First-principles data

Q: What does r²SCAN give for BaSb2B4O12 in C2/c?
A: The electron DOS mass m_de is 0.70 m_e, the effective density of states for electrons at room temperature is 1.5e+19 cm⁻³, the spacing of the two lowest CBs is 0.81 eV, the hole effective mass m_p* is 6.0 m_e, the valence-band density-of-states effective mass is 4.6 m_e and the N_v at room temperature is 2.5e+20 cm⁻³.

Q: What does r²SCAN+rVV10 give for PaCs2I4Br2 in C2/m, no. 12?
A: The electron DOS mass m_de is 13 m_e, the effective density of states for electrons at room temperature is 1.2e+21 cm⁻³, the energy of the next same-spin conduction band above the lowest conduction band is 0.00 eV, the valence-band density-of-states effective mass is 21 m_e, the N_v at room temperature is 2.5e+21 cm⁻³ and the valence-band separation E_v1 − E_v2 within the VBM spin channel is 1.63 eV.

Q: What does r²SCAN+rVV10 give for C14H22Cu3O16S2 in P-1, no. 2?
A: The electron DOS mass m_de is 16 m_e, the effective density of states for electrons at room temperature is 1.6e+21 cm⁻³, the energy of the next same-spin conduction band above the lowest conduction band is 0.02 eV, the valence-band density-of-states effective mass is 16 m_e, the N_v at room temperature is 1.7e+21 cm⁻³ and the valence-band separation E_v1 − E_v2 within the VBM spin channel is 0.32 eV.

Q: What does r²SCAN give for Rb2PdN2O4Cl2 in Cmce, no. 64?
A: The electron DOS mass m_de is 6.5 m_e, the effective density of states for electrons at room temperature is 4.1e+20 cm⁻³, the spacing of the two lowest CBs is 0.00 eV, the hole effective mass m_p* is 3.3 m_e, the valence-band density-of-states effective mass is 5.7 m_e and the N_v at room temperature is 3.4e+20 cm⁻³.

Task: estimate the r²SCAN+rVV10 result for C12H11ClN4O2 in P-1.
Answer: electron DOS mass m_de 11 m_e, effective density of states for electrons at room temperature 9.3e+20 cm⁻³, spacing of the two lowest CBs 0.00 eV, hole effective mass m_p* 3.2 m_e, valence-band density-of-states effective mass 7.2 m_e and N_v at room temperature 4.9e+20 cm⁻³

Q: What does r²SCAN+rVV10 give for Ni(ClO4)2 in R-3?
A: The electron DOS mass m_de is 24 m_e, the effective density of states for electrons at room temperature is 2.9e+21 cm⁻³, the energy of the next same-spin conduction band above the lowest conduction band is 0.00 eV, the E_CBM(opposite spin) − E_CBM is 2.62 eV, the hole effective mass m_p* is 38 m_e and the valence-band density-of-states effective mass is 27 m_e.

Task: estimate the r²SCAN+U result for UKSi2O7 in P4/mbm, no. 127.
Answer: electron DOS mass m_de 12 m_e, effective density of states for electrons at room temperature 9.9e+20 cm⁻³, energy of the next same-spin conduction band above the lowest conduction band 0.00 eV, valence-band density-of-states effective mass 36 m_e, N_v at room temperature 5.4e+21 cm⁻³ and valence-band separation E_v1 − E_v2 within the VBM spin channel 0.00 eV

Task: estimate the r²SCAN+rVV10 result for NiCs2Te2 in Immm, no. 71.
Answer: electron DOS mass m_de 3.0 m_e, effective density of states for electrons at room temperature 1.3e+20 cm⁻³, spacing of the two lowest CBs 1.49 eV, hole effective mass m_p* 2.0 m_e, valence-band density-of-states effective mass 2.5 m_e and N_v at room temperature 9.7e+19 cm⁻³

Q: What does r²SCAN+rVV10 give for U2ScRb3Se6 in C2/m, no. 12?
A: The electron DOS mass m_de is 0.61 m_e, the effective density of states for electrons at room temperature is 1.2e+19 cm⁻³, the energy of the next same-spin conduction band above the lowest conduction band is 0.36 eV, the E_CBM(opposite spin) − E_CBM is 0.30 eV, the hole effective mass m_p* is 2.3 m_e and the valence-band density-of-states effective mass is 5.7 m_e.

Task: estimate the r²SCAN result for rhabdophane-type NdPO4.
Answer: electron DOS mass m_de 0.83 m_e, effective density of states for electrons at room temperature 1.9e+19 cm⁻³, spacing of the two lowest CBs 0.57 eV, hole effective mass m_p* 4.1 m_e, valence-band density-of-states effective mass 4.1 m_e and N_v at room temperature 2.1e+20 cm⁻³

Q: What does r²SCAN+rVV10 give for BiCsSiS4 in P2_1/c, no. 14?
A: The electron DOS mass m_de is 1.5 m_e, the effective density of states for electrons at room temperature is 4.6e+19 cm⁻³, the spacing of the two lowest CBs is 0.00 eV, the hole effective mass m_p* is 4.3 m_e, the valence-band density-of-states effective mass is 8.5 m_e and the N_v at room temperature is 6.2e+20 cm⁻³.

Task: estimate the r²SCAN result for Bi2Ge2O7 in C2/m, no. 12.
Answer: electron DOS mass m_de 0.55 m_e, effective density of states for electrons at room temperature 1e+19 cm⁻³, spacing of the two lowest CBs 1.80 eV, hole effective mass m_p* 1.3 m_e, valence-band density-of-states effective mass 2.3 m_e and N_v at room temperature 9e+19 cm⁻³

Q: What does r²SCAN give for Na3CuH4 in Pmn21?
A: The electron DOS mass m_de is 1.1 m_e, the effective density of states for electrons at room temperature is 2.9e+19 cm⁻³, the spacing of the two lowest CBs is 0.51 eV, the hole effective mass m_p* is 1.6 m_e, the valence-band density-of-states effective mass is 2.5 m_e and the N_v at room temperature is 1e+20 cm⁻³.

Task: estimate the r²SCAN result for Na6Si2S7 in C2/c, no. 15.
Answer: electron DOS mass m_de 0.36 m_e, effective density of states for electrons at room temperature 5.4e+18 cm⁻³, spacing of the two lowest CBs 0.29 eV, hole effective mass m_p* 6.6 m_e, valence-band density-of-states effective mass 7.2 m_e and N_v at room temperature 4.9e+20 cm⁻³

Task: estimate the r²SCAN+rVV10 result for CuC10N2H6I4Br2 in P-1.
Answer: electron DOS mass m_de 5.5 m_e, effective density of states for electrons at room temperature 3.2e+20 cm⁻³, energy of the next same-spin conduction band above the lowest conduction band 1.64 eV, E_CBM(opposite spin) − E_CBM 1.69 eV, hole effective mass m_p* 7.4 m_e and valence-band density-of-states effective mass 6.0 m_e

Task: estimate the r²SCAN result for Hf2CuNaSe5 in Cmcm, no. 63.
Answer: electron DOS mass m_de 1.9 m_e, effective density of states for electrons at room temperature 6.8e+19 cm⁻³, spacing of the two lowest CBs 0.00 eV, hole effective mass m_p* 0.46 m_e, valence-band density-of-states effective mass 0.95 m_e and N_v at room temperature 2.3e+19 cm⁻³

Q: What does r²SCAN give for LiH2C5O4 in P-1?
A: The electron DOS mass m_de is 7.8 m_e, the effective density of states for electrons at room temperature is 5.5e+20 cm⁻³, the spacing of the two lowest CBs is 0.81 eV, the hole effective mass m_p* is 7.5 m_e, the valence-band density-of-states effective mass is 6.8 m_e and the N_v at room temperature is 4.4e+20 cm⁻³.

Q: What does r²SCAN+U give for MgCr3S6O24 in P1, no. 1?
A: The electron DOS mass m_de is 8.0 m_e, the effective density of states for electrons at room temperature is 5.7e+20 cm⁻³, the energy of the next same-spin conduction band above the lowest conduction band is 2.48 eV, the E_CBM(opposite spin) − E_CBM is 2.81 eV, the hole effective mass m_p* is 7.0 m_e and the valence-band density-of-states effective mass is 3.7 m_e.

Task: estimate the r²SCAN+rVV10 result for TaKCs2Te4 in I-42m, no. 121.
Answer: electron DOS mass m_de 0.84 m_e, effective density of states for electrons at room temperature 1.9e+19 cm⁻³, spacing of the two lowest CBs 0.07 eV, hole effective mass m_p* 1.1 m_e, valence-band density-of-states effective mass 1.7 m_e and N_v at room temperature 5.7e+19 cm⁻³

Task: estimate the r²SCAN result for Rb2ZrAs2O8 in P-3, no. 147.
Answer: electron DOS mass m_de 1.1 m_e, effective density of states for electrons at room temperature 2.8e+19 cm⁻³, spacing of the two lowest CBs 0.53 eV, hole effective mass m_p* 18 m_e, valence-band density-of-states effective mass 27 m_e and N_v at room temperature 3.5e+21 cm⁻³

Task: estimate the r²SCAN result for Er2Si2O7 in C2/m, no. 12.
Answer: electron DOS mass m_de 0.50 m_e, effective density of states for electrons at room temperature 9e+18 cm⁻³, spacing of the two lowest CBs 1.25 eV, hole effective mass m_p* 3.3 m_e, valence-band density-of-states effective mass 4.3 m_e and N_v at room temperature 2.3e+20 cm⁻³

Task: estimate the r²SCAN+U result for spiroffite-type Co2Te3O8.
Answer: electron DOS mass m_de 4.4 m_e, effective density of states for electrons at room temperature 2.3e+20 cm⁻³, energy of the next same-spin conduction band above the lowest conduction band 0.00 eV, hole effective mass m_p* 6.8 m_e, valence-band density-of-states effective mass 6.1 m_e and N_v at room temperature 3.7e+20 cm⁻³

Task: estimate the r²SCAN result for BiRh2Hf2Sb in Pm, no. 6.
Answer: electron DOS mass m_de 3.8 m_e, effective density of states for electrons at room temperature 1.9e+20 cm⁻³, spacing of the two lowest CBs 0.00 eV, hole effective mass m_p* 0.48 m_e, valence-band density-of-states effective mass 1.4 m_e and N_v at room temperature 4e+19 cm⁻³

Q: What does r²SCAN+U give for La3CeO4Cl4 in Pmm2?
A: The electron DOS mass m_de is 1.1 m_e, the effective density of states for electrons at room temperature is 2.8e+19 cm⁻³, the energy of the next same-spin conduction band above the lowest conduction band is 0.18 eV, the E_CBM(opposite spin) − E_CBM is 0.23 eV, the hole effective mass m_p* is 40 m_e and the valence-band density-of-states effective mass is 11 m_e.